First-principles data

formula	case	functional	remark	G(reactant complex) − G(separated reactants) at 25 °C [kJ mol⁻¹]	Gibbs free energy of activation for V–O bond cleavage at 25 °C relative to the separated reactants [kJ mol⁻¹]	product-complex free energy at 25 °C, referenced to the free reactants [kJ mol⁻¹]
OH⁻ attack on a VO(OH)$_{2}$-OVO(OH)$_{2}$ cluster representing V$_{2}$O$_{5}$ with V–O bond rupture in aqueous medium	extra explicit H2O: 3, etchant: 1 mol/L, reaction type: hydrolysis	PBE0-D3(BJ)/SMD//B3LYP-D4	this method missed its lab check; includes the metal's uptake of water; the metal may hold too few waters; forms with a further bridge, which can be much lower, were left out	-70.1	-20.7	-45.5